Simulation summary

Task: estimate the r2SCAN result for Ga2Se3 (R3m).
Answer: crystallographic density Dx 5.16 g/cc, energy relative to competing phases 83 meV per atom and cohesive energy per atom 3.27 eV per atom
When Ga2Se3 (phase not stated) is measured, the cohesive energy is 3.37 eV per atom (heats of formation).